DFT results

[RPA, on RPBE's structures] Ag₃Pt₂(0001) surface (R3̄m), sites: 1: RPA adsorption energy of O = 2.24 eV, CO adsorption energy E_ads calculated within the random-phase approximation (RPA) = 0.01 eV, adsorption energy difference (O minus CO) in the random phase approximation = 2.23 eV
[RPA, on RPBE's structures] Au₄CaCd₂(110) surface (I4/mmm), sites: 1: RPA adsorption energy of O = 0.88 eV, OH adsorption energy E_ads calculated within the random-phase approximation (RPA) = -0.27 eV, adsorption energy difference (O minus OH) in the random phase approximation = 1.15 eV